Calculated properties

TiMn$_2$O$_6$ (titanium manganese oxide) [P$\bar{3}$1m, No. 162], neutral native oxygen interstitial, calculated in a cell of 27 atoms | r2SCAN (remark: not the ground state) | net μ$_{spin}$ per cell: 18 μB | highest spin moment of any atom: 2.574 μB
Pt$_2$BiSbSe$_2$ [Pm, No. 6] | PBEsol (remark: doubtful: the average over energy may be far from the value at the Fermi level itself, and can even change the other way) | density of electronic states g(E) within roughly 0.4 eV on either side of the Fermi level: 0.442 states/eV per atom
MgBeSe$_2$ (magnesium beryllium selenide) [Cm, No. 8], (010) slab, film 3.8 angstroms in thickness | HISS | ionization energy: 7.2 eV
BaRhPdSb$_2$ (barium rhodium palladium antimonide) [P4/nmm, No. 129], (100) slab, film 7.0 angstroms in thickness | r²SCAN+D3(BJ)+SOC (remark: doubtful: it includes the strain energy of another functional's geometry) | surface energy γ: 1.0 J/m2
Cd3ZnSe3Te [R3m], Cl substituting for Te, 1 in 4 | HSE06 | calculated width of the largest electronic gap close to E$_F$: 1.340 eV | calculated electronic gap between occupied and empty levels: 0.000 eV
MoTlOCl$_4$ [C2, No. 5], 2D form, 2-layer slab | r²SCAN+rVV10 | average nearest-neighbor distance: 2.285 Å | geometric thickness (center to center of the outermost atoms): 8.953 Å | average interlayer spacing: 5.604 Å
V3W3N4 [P4mm] | rev-vdW-DF2 | density of electronic states g(E) within roughly 0.2 eV on either side of the Fermi level: 0.455 states/eV per atom
NbW$_2$S$_4$Te$_2$ [Cm, No. 8] | rev-vdW-DF2 (remark: doubtful: it includes the strain energy of another functional's geometry) | formation enthalpy: -0.8 eV atom⁻¹
HgS (mercury sulfide) [P4$_2$/mnm, No. 136], (101) slab, film 14.4 angstroms in thickness | r²SCAN+D3(BJ) | calculated band-gap energy: 2.0 eV; vs expt.: bulk HgS (cinnabar (alpha), P3121): band gap = 2.1 eV (direct)
SnTeS4 [C2/m], sheet, 5 layers | LDA | directionally averaged hole effective mass (harmonic mean): 0.486 m₀
SnGe6 [Imm2] | r2SCAN | density of electronic states g(E) within roughly 0.4 eV on either side of the Fermi level: 0.033 states/eV per atom
Cu$_2$HfP$_2$ (copper hafnium phosphide) [P$\bar{3}$m1, No. 164] | HSE06 | density of electronic states g(E) within roughly 0.4 eV on either side of the Fermi level: 0.086 states/eV per atom